Zr4Ta2C5 (zirconium tantalum carbide) (space group No. 12) was studied in PBEsol, where its min. optical phonon freq. at Γ (imag. as negative) equals 154.4 1/cm.

Fe4NiAl5 (space group P4/mmm) was studied in r²SCAN (remark: doubtful: it relaxed to a cell whose proportions differ from the given one's by over 8%), where its min. optical phonon freq. at Γ (imag. as negative) equals 96.19 1/cm.

RuPdP (ruthenium palladium phosphide) (space group No. 216) was studied in PBEsol, where its min. optical phonon freq. at Γ (imag. as negative) equals 241.3 1/cm.

intermetallic CaMgBi (space group No. 139) was studied in PET-OMat-S (machine-learned potential), where its min. optical phonon freq. at Γ (imag. as negative) equals 51.93 1/cm.

Nb4CoAs (space group P4/mcc) was studied in PBEsol, where its min. optical phonon freq. at Γ (imag. as negative) equals 109.6 1/cm.

Within PBEsol, Hf6In5Sb (hafnium indium antimonide) (space group No. 65) is found to have a min. optical phonon freq. at Γ (imag. as negative) of 63.86 1/cm.

LaYPd2In4 (space group Amm2) was studied in PBEsol, where its min. optical phonon freq. at Γ (imag. as negative) equals 70.66 1/cm.

Within rVV10, HfZrS3Se (space group No. 12) is found to have a min. optical phonon freq. at Γ (imag. as negative) of 24.21 1/cm.